First-principles data

Q: What does WC give for the (100) surface of V2Al5 [P4/mbm] (13.4 Å film)?
A: The density of states N(E) averaged over approximately E<sub>F</sub> ± 0.2 eV is 0.868 states/eV per atom.

Q: What does r2SCAN+rVV10 give for Ni substituting for Si (14-fold site) in TiTaSi4 [F222] (1 in 24) (remark: doubtful: it includes the strain energy of another functional's geometry)?
A: The ΔE<sub>sub</sub> is 0.75 eV.